Simulation summary

| Crystal | Space group | System | Functional | Remark | Result |
|---|---|---|---|---|---|
| breaking of the Si-N bond of the SiN_x model cluster Si(NHSiH₃)₂F-NHSiH₃ by the HF/H₃O⁺ pair in water | - | with 3 extra water molecules treated explicitly, 1 mol L⁻¹ preassembled etchant, via an associative pathway | DLPNO-CCSD(T)/CBS//B3LYP-D4 plus ωB97M-V/SMD solvation | this method missed its lab check; in ωB97M-V/SMD it lies below a neighboring minimum, so is no barrier from that side | G(TS2) − G(separated reactants) for H transfer at 25 °C -15.8 kJ mol⁻¹ |
| wurtzite zinc(II) oxide | P6₃mc | substitutional P impurity at the O site (P_O), charge 0, Cs symmetry, atom: the defect's P, with 4 Zn as neighbours | DFT (r2SCAN) | may depend on the cell's size and k-points | Einstein wavenumber ν̃_E in the stiffest direction with the remaining atoms held fixed 331 cm⁻¹; second-highest vibrational wavenumber from the single-atom partial Hessian (all other atoms frozen) 327 cm⁻¹; single-atom vibrational frequency in the softest direction with all other atoms frozen 318 cm⁻¹ |
| the reaction Al(acac)I2* → AlI2* + acac* on Al/Cu-terminated θ-CuAl2(101) | - | acac: acetylacetonate | r2SCAN+rVV10//rev-vdW-DF2 | this method puts whole depositions too far uphill | ΔE_rxn (species adsorbed separately) 0.06 eV |
| cleavage of the Si-O bond in the hydrogen silsesquioxane model cluster SiH(OSiH₃)₂-OSiH₃ by aqueous HF₂⁻ | - | associative pathway, 3 additional explicit waters, etchant concentration 1 mol/L | ωB97M-V/C-PCM//B3LYP-D4 | this method missed its lab check | Gibbs energy of activation at 25 °C taken as the largest increase from the reactants or any preceding minimum 60.2 kJ mol⁻¹; decadic logarithm of the Eyring–Polanyi rate per bond in s⁻¹ at 25 °C with etchant at 1 mol dm⁻³ 2.2 |
| protolytic elimination of CH₃OH from Nb(CH₃O)₅ + N₂H₄ to form Nb(NH₂NH)(CH₃O)₄ in the gas phase | - | - | PW6B95-D3(BJ)//ωB97X-D3(BJ) | the same calculation in ωB97M-V missed its lab check on activation energies; the saddle lies below the separated products | Δ‡H at 298 K (singlet PES, referenced to separated reactants) 15.4 kJ mol⁻¹ |
| W2C | P-31m | In on W's site, rich limits set by the pure elements or spontaneous vacancies, ignoring other compounds | RPBE on r2SCAN geometries | not checked against measurements | solution energy of In under W-rich conditions, relative to bulk In 2.86 eV; solution energy of In under C-rich conditions, relative to bulk In 2.81 eV |
| α-Al2O3 | R-3c | C on O's site next to a vacancy of O, net spin 0 μB at charge 0 and 1 μB at charge -1 | hybrid DFT (HSE06) | a lower electronic state was found; such energies were too low in their lab check | Eem for electron capture at q = 0 (vertical, if radiative) 1.70 eV; vertical absorption energy for exciting an electron from the defect at charge -1 to the conduction band 4.51 eV; vertical transition energy for radiative hole capture, initial charge state -1 3.61 eV; vertical hole photoionization energy of the defect in charge state 0 6.41 eV |
| bare (0001)-oriented Ru | - | band of the rock of CH3 bonded to N (the 2nd highest in wavenumber of 3 such; one mode per cell) at the reacting site after the step SiMe3* → SiMe2* + Me* (earlier: SiMe3(NMe2) dissociates at its bond to NMe2), lateral cell size 1.0 nm² | rev-vdW-DF2 | such values missed their lab check in r2SCAN+rVV10; the product may have lower forms | harmonic vibrational frequency 1082 cm⁻¹ |
| C substituting for O, with H added, near the a-Al₂O₃/a-InGa₃Zn₂O₈ interface | - | at a depth of 1.0 Å in amorphous InGa₃Zn₂O₈ from interface 1 | hybrid DFT (HSE06) | one site in one model; the passivant doesn't stay bonded at the defect; its depth differs with its charge | total spin moment in charge state +7 0.00 Bohr magnetons |
| a-InZnO (In:Zn = 5:1) | - | O atom (bonded to 4 In; 3.35 Å from the defect) at an O vacancy (charge 0; the missing O was bonded to 3 In; nearest metals In at 1.8 Å, In at 1.9 Å, In at 2.2 Å, Zn at 3.4 Å and Zn at 3.5 Å) | DFT (r2SCAN) | such values missed their lab check; a learned potential made the glass; it may ionize in a larger cell; includes a lasting rearrangement of the glass | C_Q (e²qQ/h) of ¹⁷O 3.01 MHz; EFG asymmetry parameter η 0.26 |
| niobium mononitride | Fm3̄m | relaxed [111] tensile loading at a fixed hydrostatic pressure of 4 GPa, with the pressurized crystal as the stress and strain reference | DFT (r2SCAN) | in r2SCAN the structure is unstable, or nearly so, even before it's strained | ε_trans along [11̄0] at ε_axial = +1% -0.4 %; ε_trans along [11̄0] at ε_axial = +2.5% -1.0 %; ε_trans along [11̄0] at ε_axial = +5% -1.9 %; ε_trans along [11̄0] at ε_axial = +7.5% -2.8 %; ε_trans along [11̄0] at ε_axial = +10% -3.7 %; ε_trans along [11̄0] at ε_axial = +12.5% -4.7 % |
| a-GaZnO (Ga:Zn = 1:2) | - | O atom (bonded to 2 Ga and 1 Zn; 3.57 Å from the defect) at interstitial H (charge -1; as H on metal; nearest metals Zn at 1.6 Å, Ga at 2.9 Å, Zn at 3.0 Å, Zn at 3.2 Å and Ga at 3.4 Å) | HSE06 on r2SCAN geometries | such values missed their lab check; a learned potential made the glass; usually not the lowest form at this charge | C_Q (e²qQ/h) of ¹⁷O 6.09 MHz |
| indium aluminum phosphide (InAl₃P₄) | P4̄3m | Pd interstitial defect (Pdᵢ), chemically ordered alloy, elemental reservoirs (Δμi = 0 for all species) | hybrid DFT (HSE06) | a lower state may be missing; a hybrid suits this metal reservoir poorly; not checked against measurements | midgap formation energy 0.30 eV; q minimizing the formation energy E_f(q) at EF = Eg/2 above the VBM 0.00 e; defect formation energy at the valence band maximum (q = +1) 0.15 eV; defect formation energy at the valence band maximum (q = 0) 0.30 eV |
| Mn_Co at the Si-terminated CoSi₂(111)/Si-terminated 3C-SiC(111) coincidence interface | - | 1 solute per 1.10 nm², 9:13 surface unit cell match, twist angle 13.9°, SiC strain 1.5% and 1.5% | RPBE | the same calculation in r2SCAN missed its lab check; an idealized interface, with no sites tried inside the SiC; includes a transfer of charge that parted faces wouldn't have | solute-induced change in the work of separation per solute atom in the Rice-Wang model, solute on the SiC side after fracture (negative = embrittling) 0.65 eV |
| Si | Fd-3m | interstitial Ta at the 90° Shockley partial, Burgers vector 1/6⟨112⟩, line along ⟨110⟩, glide plane (111), core structure: glide set, with the single-period reconstruction, one defect per 15.4 Å of line | DFT (r2SCAN) | not checked against measurements | Fermi level above the bulk VBM at which the defect at the core changes between charge states +1 and 0 0.33 eV; (+2/+1) transition level above the bulk valence band maximum for the defect in bulk material 0.13 eV; (+1/0) transition level above the bulk valence band maximum for the defect in bulk material 0.27 eV; (0/-1) transition level above the bulk valence band maximum for the defect in bulk material 0.65 eV |
| F/Ge(001)-(2×1) | - | reaction H2(g) + F* → H* + HF(g) (exchange with a surface group; the two bonds swap partners) at a surface Ge atom, 2.56 nm² slab cell | transition-state theory on ωB97M-V//r2SCAN+rVV10 | not checked against measurements | base-10 logarithm of the per-site rate (s⁻¹, per free site) of barrier crossing from the gas at 1 Torr and 300 °C -9.7; base-10 logarithm of the per-site rate (s⁻¹, per free site) of barrier crossing from the gas at 1 Torr and 400 °C -7.6; base-10 logarithm of the per-site rate (s⁻¹, per free site) of barrier crossing from the gas at 1 Torr and 500 °C -6.1 |
| α-cristobalite SiO₂(101) with single silanols (one OH per surface Si) at 4.9 per nm² | - | reaction O-H* + SbBr3 → O-SbBr2* + HBr (first ligand exchange), 1.63 nm² slab cell | ωB97M-V//r2SCAN+rVV10 with a CCSD(T) cluster correction | r2SCAN+rVV10 missed its lab check on barriers; a higher saddle may lie on the way | ΔE‡ (from the adsorbed state) 0.90 eV; transition state energy with respect to the isolated reactants 0.18 eV; Eb,rev referenced to the adsorbed products 0.41 eV; overall kinetic barrier for reaction and desorption (largest cumulative climb between any state and a later one) 0.97 eV |
| clean bixbyite In₂O₃(111) surface | - | C atom (bonded to 3 H and N; 4.9 Å above the adsorbate-free surface's top heavy atom; one of 2 alike) of intact adsorbed Hf(NEtMe)4, surface coverage 0.56 nm⁻² | r2SCAN ΔSCF on r2SCAN+rVV10 geometries | its lab check passed, but had no case like this | C 1s BE (vs. E_vac of the adsorbate-free surface, one-point calibration to experiment) 290.62 eV |
| reaction AlH2(acac)* → AlH(acac)* + H* on Al-terminated NiAl(100) | - | acac: acetylacetonate | rev-vdW-DF2 | this method puts whole depositions too far uphill; a bond is so stretched that an adsorbate may be little more than its pieces | ΔE_rxn (species adsorbed separately) 0.02 eV |
| gaseous Hf(OMe)4(NCMe) | - | name: (acetonitrile)tetramethoxohafnium | G0W0@ωB97X-D3(BJ)//ωB97X-D3(BJ) | not checked against measurements | electron binding energy of occupied level 1, numbered downward from the highest with degenerate levels taken together 9.4 eV; electron binding energy of occupied level 2, numbered downward from the highest with degenerate levels taken together 9.5 eV; electron binding energy of occupied level 3, numbered downward from the highest with degenerate levels taken together 10.0 eV; electron binding energy of occupied level 4, numbered downward from the highest with degenerate levels taken together 10.4 eV; electron binding energy of occupied level 5, numbered downward from the highest with degenerate levels taken together 13.3 eV; electron binding energy of occupied level 6, numbered downward from the highest with degenerate levels taken together 14.0 eV |
| Mg substituting for Si at the (131) twin boundary in C54 TiSi2 | - | substituting for Si 2.7 Å from the boundary plane, one solute atom per 0.73 nm², with a the shortest axis and c the longest | DFT (r2SCAN) | not checked against measurements | solute segregation energy, referenced to a substitutional site in bulk TiSi₂ (negative values favour segregation) -0.34 eV |
| wurtzite gallium(III) nitride | P6₃mc | substitutional As impurity at the N site paired with a substitutional Cd impurity at the Ga site (As_N–Cd_Ga), charge 0, spin 1/2, about Cs symmetry, nucleus: As with 3 Ga at 2.27 to 2.28 Å and 1 Cd at 2.47 Å, part of the defect and with the most spin | DD-PBE0 on HSE06 geometries | the isotropic part lacks core polarization | A_iso(⁷⁵As) 20.1 MHz; b(⁷⁵As) (anisotropic hf term, A∥ = a + 2b) 190 MHz |
| the reaction CHCHCCO* → CHCHC* + CO* on Ir(100) | - | - | r2SCAN+rVV10//rev-vdW-DF2 | not checked against measurements | ΔE_rxn (species adsorbed separately) -0.75 eV |
| bixbyite yttrium(III) oxide | - | O self-interstitial paired with an O self-interstitial (Oᵢ–Oᵢ), charge -2, C1 symmetry, local vibrational mode: the 2nd highest of 4 | DFT (r2SCAN) | its lab check passed, but had no case like this; may lie within the host's longitudinal optical band | harmonic frequency 646 cm⁻¹; harmonic wavenumber ν̃ of the doubly ¹⁸O-labelled defect (both ¹⁶O replaced) 640 cm⁻¹; harmonic wavenumber after ¹⁶O → ¹⁸O isotope substitution at an O site 2.59 Å from the defect O atom 637 cm⁻¹ |
| Ru-Al compound Ru₂Al₃ | I4/mmm | vacancy-mediated migration of Mo, on the Ru sublattice, in a pair with one Ru vacancy | PBEsol on r2SCAN geometries | not checked against measurements | impurity–vacancy binding energy (positive if attractive) 0.25 eV |
| a shorted capacitor of tetragonal (P4mm) PbTiO3 (001) on SrO-ended SrRuO3(001) and under SrO-ended SrMoO3(001) | - | 17 cation planes thick, ending in TiO2, cubic perovskite SrRuO3 and cubic perovskite SrMoO3 strained to fit the film, abrupt single-domain model, polarized away from the top interface, reached by spontaneous reversal from the opposite polarity | PBEsol on r2SCAN+rVV10 geometries | the same calculation in HSE06 missed its lab check; carriers spilled into the film in r2SCAN+rVV10, so barriers and fields reflect a pinned band edge, not the interface | n-type Schottky barrier with polarisation pointing away from the interface 0.59 eV; electron barrier height for polarization directed toward the interface -0.31 eV; p-type SBH (polarization away from the interface) 1.04 eV; Schottky barrier for holes ΦBp (P toward the contact) 1.94 eV |
| rock-salt magnesia | - | substitutional Zr impurity at the Mg site (Zr_Mg), charge +1, spin 1/2, about D4h symmetry, nucleus: O with 5 Mg at 2.06 to 2.14 Å and 1 Zr at 2.18 Å, 2.18 Å from the atom with the most spin, mean of 4 alike | hybrid DFT (HSE06) | - | ¹⁷O principal hyperfine coupling constant (smallest in magnitude) 6.24 MHz; principal component of A(¹⁷O) with the second-largest magnitude 6.43 MHz; ¹⁷O principal hyperfine coupling constant (largest in magnitude) -14.3 MHz; core contribution to the ¹⁷O Fermi contact term 4.03 MHz |
| SiH₂I on the Si-terminated PtSi(011) surface (axes b < a < c) with a precoverage of 5.1 F per nm² | - | simulation cell of 1.58 nm² in the surface plane | optB88-vdW//rev-vdW-DF2 | the same calculation in rev-vdW-DF2 missed its lab check on clean surfaces | formation energy taking SiH₄(g), HI(g) and H₂(g) as reference states -1.21 eV; ΔΔE_ads vs. clean surface (positive = weaker binding) 0.61 eV |
| missing O atom near the interface of SiO₂ with 4H-SiC(11̄00) | - | 2-coordinated site (all Si) in amorphous SiO₂, 2.0 Å away from interface 1 | TASK | one site in one model; a nearby site is lower; a lower state of another sort isn't counted; the same calculation in HSE06 missed its lab check | defect effective U parameter centered on charge state +1 -0.75 eV |
| SiH₂I₂(ads) → SiHI₂(ads) + H(ads) on Si-terminated NbSi₂(101̄2), CH₃-precovered at 7.8 nm⁻² | - | simulation cell of 1.53 nm² in the surface plane | rev-vdW-DF2 | not checked against measurements; the surface itself rearranges; an adsorbed state may be short-lived; it may split as it lands; the layer rearranges into a higher form than its reference, and a lower one may exist; an adsorbate has partly split; may include a further rebuilding of the surface | ΔE_rxn (species adsorbed separately) -0.53 eV |
| GaInSe₂Te monolayer of the α-In₂Se₃ structure type, stacked Se-Ga-Te-In-Se upward from the bottom | - | initialized polar with the tetrahedrally coordinated metal underneath the octahedrally coordinated one, then relaxed | PBEsol with spin-orbit coupling | not checked against measurements; rough, as the gap is nearly or fully closed | VBM relative to the vacuum level above (at 0.15 of the way from Γ to K) -5.295 eV; conduction band minimum at 0.15 of the way along Γ–K relative to the top vacuum level -5.255 eV |
| P2O5-SiO2 glass with an atomic ratio Si:P of 8:1 (model composition Si₃₂P₄O₇₄) | - | reaction Si-O + CH3OH → Si-OCH3 + H-O of one molecule with one Si-O bond, at one 1.63 Å bond picked for a low transition state, with the attacked Si bonded to 4 O, and the leaving O to 1 P and 1 Si at an angle of 155° to the bond, with the molecule beside it, before it reacts | r2SCAN+rVV10 | the glass is a bond-switching model | distance between the attacked Si and the leaving O 1.72 Å; distance between the attacked Si and the O of the molecule 2.01 Å; O–H distance (O from the molecule, H the transferred atom) 0.99 Å; internuclear distance r from the migrating H to the leaving-group O 2.33 Å |